homogeneous gas reaction IrH(PF3)4 + NH2 → Ir(PF3)4 + NH3 (abstraction route) by ωB97M-V//ωB97X-D3(BJ) → κ_Eckart (highest TS, 100 °C) 1, κ_Eckart (highest TS, 200 °C) 1, κ_Eckart (highest TS, 300 °C) 1, κ_Eckart (highest TS, 400 °C) 1
gas-phase ligand exchange Ti(N(CH3)2)4 + Al(CH3)2Cl → Ti(N(CH3)2)3Cl + Al(N(CH3)2)(CH3)2 by ωB97M-V//ωB97X-D3(BJ) → κ_Eckart (highest TS, 100 °C) 1, κ_Eckart (highest TS, 200 °C) 1, κ_Eckart (highest TS, 300 °C) 1, κ_Eckart (highest TS, 400 °C) 1
homogeneous gas reaction SiH2I2 + NH2 → SiHI2 + NH3 (abstraction route) by ωB97M-V//ωB97X-D3(BJ) → κ_Eckart (highest TS, 100 °C) 1.5, κ_Eckart (highest TS, 200 °C) 1.3, κ_Eckart (highest TS, 300 °C) 1.2, κ_Eckart (highest TS, 400 °C) 1.1
the gas-phase protolysis SnHCl + H2 → SnH2 + HCl by ωB97M-V//ωB97X-D3(BJ) → κ_Eckart (highest TS, 100 °C) 1, κ_Eckart (highest TS, 200 °C) 1, κ_Eckart (highest TS, 300 °C) 1, κ_Eckart (highest TS, 400 °C) 1
gas-phase protolysis Ti(N(CH3)2)2Cl2 + HCOOH → Ti(N(CH3)2)2(HCOO)Cl + HCl by ωB97M-V//ωB97X-D3(BJ) → κ_Eckart (highest TS, 100 °C) 1, κ_Eckart (highest TS, 200 °C) 1, κ_Eckart (highest TS, 300 °C) 1, κ_Eckart (highest TS, 400 °C) 1